Calculated properties

BeCdTe4Zn2 in R3m; r2SCAN; direction-averaged hole mass mh (harmonic mean) 0.311 mₑ
CuLaSn3 in I4mm; PBEsol; product of resistivity and electron mean free path along the c direction 37.40 10⁻¹⁶ Ω m²
CuScSe2 in I-42d; LDA (remark: without LO-TO splitting); maximum zone-center phonon frequency (no LO-TO splitting) 298 cm⁻¹
NbO10Sb2Ta in Amm2; PBEsol; bulk modulus 78 GPa